At the PET-OMat-S (machine-learned potential) level, hafnium chromium nitride (Hf<sub>2</sub>CrN<sub>3</sub>) (I4/mmm) shows a cell volume per atom of 11.0 A^3/atom.

Experiment gives undoped ZnS (zincblende, F-43m) a band gap of 3.8 eV (direct). According to TM, Mn replacing Zn in cubic zinc sulphide (substituted fraction x = 1/16) has a calculated largest eigenvalue gap in the neighborhood of the Fermi level of 1.893 eV and a calculated highest occupied to lowest unoccupied eigenvalue gap of 1.893 eV.

At the r2SCAN+SOC level, Si substituting for P (site 2 of 3) in Ga7NP3As3 (Cm) (1 in 9) (remark: doubtful: it includes the strain energy of another functional's geometry) shows a substitutional energy of 1.92 eV.

At the PET-OMat-S (machine-learned potential) level, Cd<sub>2</sub>Zn<sub>4</sub>S<sub>2</sub>TeSe<sub>3</sub> (C2) shows a cell volume per atom of 22.7 A^3/atom.